Simulation summary

crystal	space group	system	functional	result
Ga₇InSb₈	F4̄3m	cobalt in an interstitial position (Coᵢ)	the study of a defect (r2SCAN+rVV10, against HSE06's band edges)	formation energy of the defect with the Fermi level at mid-gap, under growth conditions that favour it 2.39 eV; interstitial formation energy at mid-gap (elemental reference) 2.23 eV
Cd₃MgS₄	P4̄3m	sodium replacing magnesium (Na_{Mg})	the study of a defect (r2SCAN+rVV10, against HSE06's band edges, with one trapped carrier's self-interaction removed)	formation energy of the defect with the Fermi level at mid-gap, under growth conditions that favour it 0.64 eV